Simulation summary

r2SCAN-D4//ωB97X-D3(BJ) gives the NBr + H channel of gas-phase NHBr dissociation (remark: not checked against measurements) a bond cleavage energy at 0 K of 3.30 eV.